Task: estimate the r²SCAN+rVV10 result for SnGeO3 [C2/m] (+0.75% biaxial strain in the (001) plane).
Answer: V/N 14 A^3/atom

Task: estimate the PBEsol result for trigonal disilicon carbide [P3m1, No. 156] (at p = 2 GPa).
Answer: DOS near EF (about ±0.4 eV) 0.153 states/eV per atom

Task: estimate the PBEsol result for monoclinic Al2Ga4InYN8 [Pm, No. 6] (uniaxially strained by -1.2% along [100]).
Answer: maximum distance from Y to its first-shell neighbors 2.225 angstrom and ⟨ε⊥⟩ 0.356 %

Task: estimate the SevenNet-l3i5 (machine-learned potential) result for rhombohedral Na6CSe [R-3m, No. 166] (remark: doubtful: it relaxed to a cell whose proportions differ from the given one's by over 8%).
Answer: E_form 0.0 eV per atom

Task: estimate the GFN1-xTB (tight binding) result for monoclinic Si6Ge5C [Cm, No. 8].
Answer: V/N 21 A^3/atom

Task: estimate the MS2 result for cubic molybdenum [Im-3m, No. 229].
Answer: DOS near EF (about ±0.2 eV) 0.589 states/eV per atom and average band velocity magnitude at EF 7.987 10⁵ m/s

Task: estimate the vdW-DF result for h-boron nitride [P6_3/mmc, No. 194].
Answer: theoretical Eg 3.6 eV
Experimentally, BN (P63/mmc) has a band gap of 6.4 eV (hexagonal, approximate).

Q: What does RPBE give for trigonal ordered Sn0.75Si0.25 [P3m1, No. 156]?
A: The E_form is 0.1 eV per atom.